Simulation summary

Within PBE linear response, tetragonal AgMnTe2 (#122) (transition: Curie) is found to have a Curie-Weiss temperature by linear response of 457 K and a magnon bandwidth by linear response of 83 meV.
In experiments on RbNiF3 (6H, P63/mmc), the Curie-Weiss temperature is -130 K. cubic perovskite RbNiF3 (transition: Néel) was studied in r²SCAN linear response, where its Curie-Weiss temperature by linear response equals -365 K, its magnon bandwidth by linear response equals 97 meV and its magnon speed by linear response equals 34.9 km/s.
Within r²SCAN linear response, Fe3CrO6 (Cmc21) (transition: Curie) is found to have a Curie-Weiss temperature by linear response of -1269 K.
Within PBE linear response, tetragonal Mn3Os (#139) (transition: Néel) is found to have a Curie-Weiss temperature by linear response of -1095 K.
cubic Cs2NaWCl6 (#225) (transition: Néel) was studied in r²SCAN linear response, where its Curie-Weiss temperature by linear response equals -41 K, its magnon bandwidth by linear response equals 5 meV and its magnon speed by linear response equals 3.7 km/s.
Measurements on MnB (Pnma) find a Curie-Weiss temperature of 575 K. Within PBE linear response, FeB-type MnB (transition: Curie) is found to have a Curie-Weiss temperature by linear response of 1199 K and a magnon bandwidth by linear response of 490 meV.